DFT results

BaCuCrF<sub>7</sub> in C2 by PBE+U -> mean atomic volume 13.8 Å^3/atom
PtCoNi<sub>2</sub>Ge<sub>2</sub>Si<sub>2</sub> in Pm by DFT (PBE) -> density of states within about 0.2 eV of the Fermi energy 0.298 states/eV per atom